compound	space group	case	method	remark	result
magnesium oxide	-	Gd atom occupying a Mg lattice site, q = +1, no scattering by free electrons or holes	HSE06 (partly with r²SCAN force constants) + T-matrix and Boltzmann transport	the same calculation in r2SCAN missed its lab check on dopants that give free carriers; the defect's scattering is probably a little low	defect concentration for a 10% reduction in lattice thermal conductivity at 300 K 1.6e+19 per cm³; defect concentration for a 50% reduction in lattice thermal conductivity at 300 K 2.3e+20 per cm³
monoclinic HfO2	P21/c	interstitial Hf, in its lowest form at each charge	DD-r²SCAN	a doubtful state; not checked against measurements	relaxation volume for q = +4, E_F at the VBM 19.1 Å3; relaxation volume in charge state +4 with the Fermi level at the conduction band minimum 24.1 Å3; dΔE_f/dε for (001) in-plane biaxial strain (positive in tension), q = +4, ε_F = 0 at the VBM -227 meV/%; dE_f/dε (uniaxial stress ∥ [100], tensile ε > 0, q = +4, E_F = E_VBM) -8 meV/%
the aqueous cleavage of the Y-O bond of YCl2(H2O)-OY(OH)2(H2O) (a cluster model of Y2O3) by H2O2 (keeping its O-O bond)	-	3 further explicit waters, etchant at 1 mol/L, a path on which the metal first binds the new group	r²SCAN-D4/SMD//B3LYP-D4	this method missed its lab check; the change with temperature is unreliable; the metal has fewer neighbors than in many solids, so may react far more easily than its film; the metal may hold too few waters; ωB97M-V's barriers on metals are below measured ones; forms with a further bridge, which can be much lower, were left out	lg(k/s⁻¹) per bond from Eyring theory at 80 °C and c(etchant) = 1 mol/L 7.2
gaseous GaCl2(NMe2)⁻	-	doublet, anion of: dichloro(dimethylamido)gallium	ωB97X-D3(BJ)	-	Hirshfeld partial charge on gallium 0.17 e; q_Hirshfeld per Cl atom -0.39 e; Hirshfeld (stockholder) charge on the dimethylamido moiety -0.39 e; Hirshfeld spin population on the Ga atom 0.66; Hirshfeld spin population on each Cl atom 0.09; Hirshfeld spin on the dimethylamide ligand 0.15
α-alumina	R3̄c	missing Al atom, total spin moment of 3 μB in the +2 charge state and 2 μB in the +1 charge state	HISS	the same atoms are lower as another defect; such values missed their lab check	relaxation energy in charge state +2, from the equilibrium geometry of charge state +1 1.53 eV; Huang–Rhys factor in charge state +2, starting from the geometry of charge state +1 22; accepting-mode phonon energy ħΩ for charge state +2, along the +2/+1 configuration coordinate 62 meV; relaxation energy in charge state +1, from the equilibrium geometry of charge state +2 1.69 eV; Huang–Rhys factor in charge state +1, starting from the geometry of charge state +2 23; accepting-mode phonon energy ħΩ for charge state +1, along the +2/+1 configuration coordinate 67 meV
the aqueous cleavage of the Si-O bond of Si(OH)2F-OSi(OH)3 (a cluster model of SiO2) by water	-	3 further explicit waters, in pure water, associative path	ωB97M-V/C-PCM//B3LYP-D4	this method missed its lab check	ΔG‡ at 25 °C (maximum rise in G from the reactants or any prior minimum) 53.0 kJ mol⁻¹; log10 of the per-bond transition state theory rate in s⁻¹ at 25 °C in pure H2O 3.5
splitting of Mo(PF₂)₂(PF₃)* into co-products Mo(PF₂)₂* and PF₃* on the (110) face of molybdenum	-	-	harmonic transition-state theory on r²SCAN+rVV10//rev-vdW-DF2	the same calculation in rev-vdW-DF2 missed its lab check on barriers; a ligand is bound by another atom than usual; the saddle is mainly another motion than the bond's breaking; a reactant or product has no intact minimum; further bonds break past the saddle	log10 k_fwd (s⁻¹) at 200 °C 11.8; log10 k_fwd (s⁻¹) at 300 °C 11.9; log10 k_fwd (s⁻¹) at 400 °C 12.0
a shorted capacitor of polar (Pca21) Hf0.5Zr0.5O2 (001) between Mo(110) electrodes	-	8 cation planes thick, ordered alloy, bcc Mo strained to fit the film, abrupt single-domain model, polarization counted from cubic fluorite, with 1/6 O removed for each outermost cation at its top interface, polarized toward the top interface	PBEsol on r²SCAN+rVV10 geometries	not checked against measurements; includes any change in the interface's reconstruction	uncorrected reaction energy for oxygen loss from the stoichiometric interface, referred to O₂ at 0 K 4.01 eV per O removed
GaN	P63mc	Mg on Ga's site at the I2 stacking fault on (0001), charge -1	r2SCAN	not checked against measurements	dopant segregation energy at the site closest to the fault plane, taken from the side of the polar fault with the lower dopant energy, negative values meaning segregation is favored 0.141 eV; dopant segregation energy at the most favorable site near the fault, taken from the side of the polar fault with the lower dopant energy, negative values meaning segregation is favored 0.057 eV
clean W(110)	-	reaction HfCp(OMe)3 → C8H13HfO3* + H* (by C-H scission; HfCp(OMe)3 = (cyclopentadienyl)trimethoxohafnium) at a full inhibitor layer of (dimethylamino)trimethylsilane (bound by SiMe3(NMe2) → SiC5H14N* + ½ H2; 2.0 per nm²), less one molecule per cell,, A = 1.48 nm², P = 10 Pa	transition-state theory on rev-vdW-DF2//r²SCAN+rVV10	not checked against measurements; other bonds change too; with estimated vibrations	log₁₀ of the net reaction rate per surface site (s⁻¹) at 150 °C, side reactions ignored 3.9; log₁₀ of the net reaction rate per surface site (s⁻¹) at 250 °C, side reactions ignored 4.1; log₁₀ of the net reaction rate per surface site (s⁻¹) at 350 °C, side reactions ignored 4.1
reaction Ru(CH3C(CH)CHC(CH2)CH3)(EtCp)* → Ru(EtCp)* + CH3C(CH)CHC(CH2)CH3* on Ru(10-15)	-	-	optB88-vdW//rev-vdW-DF2	the same calculation in rev-vdW-DF2 missed its lab check; no saddle, as the path falls straight to the products	maximum energy along the proposed reaction path, relative to the adsorbed reactant 1.21 eV
one Ag atom filling a single Sc vacancy 0.2 Å beneath the Al/Sc-terminated (111) facet of Al₃Sc	-	-	rev-vdW-DF2	this method missed its lab check on pure metals	Ag_Sc defect formation energy with chemical potentials from solid Ag and solid Sc 1.75 eV; energy of the impurity at this site relative to the same kind of site 4.9 Å deep (negative means more stable here) -0.96 eV
O at the fcc Cu Σ13(320)[001] STGB	-	interstitial impurity, 1.45 impurity atoms per nm²	PBEsol + Landauer transport	the same calculation in r2SCAN missed its lab check on pure metals' clean boundaries; may not be converged	change in specific resistance relative to the clean grain boundary 0.163 fΩ m²; Sharvin-corrected specific resistance 0.278 fΩ m²; average probability of electron reflection 24.5 %; Landauer conductance divided by cross-sectional area 0.8803 ×10¹⁵ S/m²
gas-phase dissociative attachment (e + ReO₃(OH) → OH⁻ + ReO₃)	-	-	r²SCAN-D4//ωB97X-D3(BJ)	not checked against measurements	0 K thermochemical limit for the reaction 3.10 eV
amorphous InGaZnO4 with 6.9 OH per nm²	-	surface O atom (bonded to H and Ga; accepting an H bond from O; 0.4 Å below the surface's top heavy atom)	PBEsol ΔSCF on r²SCAN+rVV10 geometries	its lab check passed, but had no case like this; one small patch, and a learned potential made the glass; the surface is metastable, as it has a lower form	O 1s BE (vs. E_vac, one-point calibration to experiment) 536.46 eV; O 1s BE shift from the substrate signal 1.81 eV
Ir(111), with a quarter layer of O in fcc hollows (2×2)	-	reaction Pt(MeCp)Me3 → C9H15Pt* + H* (dissociative adsorption), A = 1.02 nm² per surface cell	r²SCAN+rVV10	not checked against measurements	pre-reaction adsorption energy, negative when bound -1.45 eV; reaction energy from separated reactants to product -0.86 eV; product energy referenced to the separated reactants, at the energetically preferred site found -1.42 eV